gas-phase reaction AlCl2(O2CH) → AlHCl2 + CO2 | PBE0-D3(BJ) | magnitude of the imaginary vibrational frequency at the first-order saddle point 465 1/cm | C-H distance of the breaking bond at the TS 1.750 Å | Al-O distance of the breaking bond at the TS 1.929 Å | TS Al-H bond distance (bond being made) 1.650 Å
the gas-phase reaction CH3CH(CH3)CHC(CH3)CH3 → Hdmpd + H2, Hdmpd: 2,4-dimethyl-1,3-pentadiene | PBE0-D3(BJ) | abs(ν_imag) at the TS 1073 1/cm | shortest C-H distance in the transition state (breaking bond) 1.638 Å | longest C-H distance in the transition state (breaking bond) 1.646 Å | H–H distance at the transition state (forming bond) 0.901 Å
gas-phase reaction SiH2I2 + HF → SiHFI2 + H2 | PBE0-D3(BJ) | magnitude of the imaginary vibrational frequency at the first-order saddle point 1131 1/cm | F-H distance of the breaking bond at the TS 1.208 Å | Si-H distance of the breaking bond at the TS 1.668 Å | H-H distance of the forming bond at the TS 0.980 Å | TS Si-F bond distance (bond being made) 1.907 Å
gas-phase reaction BMe2(NHEt) → BMe2(NH2) + C2H4 | PBE0-D3(BJ) | magnitude of the imaginary vibrational frequency at the first-order saddle point 1005 1/cm | C-H distance of the breaking bond at the TS 1.821 Å | N-C distance of the breaking bond at the TS 1.655 Å | TS N-H bond distance (bond being made) 1.106 Å
gas-phase reaction TeH(nPr) → Te + C3H8 | PBE0-D3(BJ) | magnitude of the imaginary vibrational frequency at the first-order saddle point 979 1/cm | Te-H distance of the breaking bond at the TS 1.721 Å | Te-C distance of the breaking bond at the TS 2.437 Å | TS C-H bond distance (bond being made) 1.428 Å
the gas-phase reaction RuCp(dmpd) + H2 → Ru(dmpd)H + CpH, dmpd: 2,4-dimethylpentadienyl | PBE0-D3(BJ) | magnitude of the imaginary vibrational frequency at the first-order saddle point 911 1/cm | rTS(H-H, breaking) 1.356 Å | Ru-C distance of the breaking bond at the TS 2.432 Å | TS C-H bond distance (bond being made) 1.603 Å | TS Ru-H bond distance (bond being made) 1.617 Å
gas-phase reaction InMe2(dmp) + HF → InMe2F + NMe2Pr, dmp: 3-dimethylaminopropyl | PBE0-D3(BJ) | magnitude of the imaginary vibrational frequency at the first-order saddle point 866 1/cm | F-H distance of the breaking bond at the TS 1.143 Å | In-C distance of the breaking bond at the TS 2.501 Å | TS C-H bond distance (bond being made) 1.418 Å | TS In-F bond distance (bond being made) 2.343 Å
gas-phase reaction InH2(OH) → InH + H2O | PBE0-D3(BJ) | magnitude of the imaginary vibrational frequency at the first-order saddle point 1324 1/cm | In-H distance of the breaking bond at the TS 1.758 Å | In-O distance of the breaking bond at the TS 2.187 Å | TS O-H bond distance (bond being made) 1.522 Å
gas-phase reaction Ta(NtBu)(NEtMe)3 + H2 → Ta(NtBu)H(NEtMe)2 + HNEtMe | PBE0-D3(BJ) | magnitude of the imaginary vibrational frequency at the first-order saddle point 1076 1/cm | rTS(H-H, breaking) 0.978 Å | Ta-N distance of the breaking bond at the TS 2.135 Å | TS N-H bond distance (bond being made) 1.382 Å | TS Ta-H bond distance (bond being made) 2.058 Å
gas-phase reaction Rh(MeCp)(cod) + H2 → RhH(cod) + MeCpH, cod: 1,5-cyclooctadiene | PBE0-D3(BJ) | magnitude of the imaginary vibrational frequency at the first-order saddle point 1098 1/cm | rTS(H-H, breaking) 1.177 Å | Rh-C distance of the breaking bond at the TS 2.718 Å | TS C-H bond distance (bond being made) 1.437 Å | TS Rh-H bond distance (bond being made) 1.633 Å
gas-phase reaction SbH2(NMe2) → SbH3 + MeN=CH2 | PBE0-D3(BJ) | magnitude of the imaginary vibrational frequency at the first-order saddle point 873 1/cm | C-H distance of the breaking bond at the TS 2.042 Å | Sb-N distance of the breaking bond at the TS 2.180 Å | TS Sb-H bond distance (bond being made) 2.122 Å
the gas-phase reaction Si(nPr)Cl3 + H2O → SiCl3(OH) + C3H8 | PBE0-D3(BJ) | magnitude of the imaginary vibrational frequency at the first-order saddle point 1326 1/cm | O-H distance of the breaking bond at the TS 1.148 Å | Si-C distance of the breaking bond at the TS 2.137 Å | TS C-H bond distance (bond being made) 1.446 Å | TS Si-O bond distance (bond being made) 1.786 Å